{"compound": "MgHfPd3", "space_group": "Cm", "method": "DFT-r2SCAN", "ΔE_f [eV per atom]": -0.69}
{"compound": "PaHSBr", "space_group": "R3m", "method": "r2SCAN+rVV10", "ΔE_f [eV per atom]": -1.42}
{"compound": "CoBe5", "space_group": "F-43m, cubic", "method": "DFT-r2SCAN", "ΔE_f [eV per atom]": -0.14}
{"compound": "Sr3In2Al2", "space_group": "C2/m", "method": "DFT-r2SCAN", "ΔE_f [eV per atom]": -0.43}
{"compound": "Y2AuSi3", "space_group": "Fmmm, orthorhombic", "method": "DFT-r2SCAN", "ΔE_f [eV per atom]": -0.85}
{"compound": "Mg2HfZr2", "space_group": "I4/mmm, tetragonal", "method": "DFT-r2SCAN", "ΔE_f [eV per atom]": -0.02}
{"compound": "BaAu", "space_group": "Cmcm, orthorhombic", "method": "DFT-r2SCAN", "ΔE_f [eV per atom]": -0.79}
{"compound": "K3Tl2AgCl6", "space_group": "C2/m, monoclinic", "method": "r2SCAN+rVV10", "ΔE_f [eV per atom]": -1.62}
{"compound": "Ti5ZnAl3", "space_group": "P6_3/mcm, hexagonal", "method": "DFT-r2SCAN", "ΔE_f [eV per atom]": -0.34}
{"compound": "CaLaCu2", "space_group": "Fm-3m, cubic", "method": "DFT-r2SCAN", "ΔE_f [eV per atom]": -0.10}
{"compound": "SrLaTeSe", "space_group": "R3m, rhombohedral", "method": "r2SCAN+rVV10", "ΔE_f [eV per atom]": -2.08}
{"compound": "C16H18FNO2", "space_group": "C2, monoclinic", "method": "r2SCAN+rVV10", "ΔE_f [eV per atom]": -0.24}
{"compound": "MgCuAgAl", "space_group": "F-43m, cubic", "method": "DFT-r2SCAN", "ΔE_f [eV per atom]": -0.14}
{"compound": "YRhZn2", "space_group": "Cmcm, orthorhombic", "method": "DFT-r2SCAN", "ΔE_f [eV per atom]": -0.59}
{"compound": "Cs3Sr2CeSe6", "space_group": "C2/m, monoclinic", "method": "r2SCAN+rVV10", "ΔE_f [eV per atom]": -1.77}
{"compound": "lead(IV) oxide", "space_group": "C2/m, monoclinic", "method": "DFT-r2SCAN", "ΔE_f [eV per atom]": -0.92, "expt.": "PbO2 (plattnerite, P42/mnm): formation enthalpy = -277.4 kJ/mol (298.15 K)"}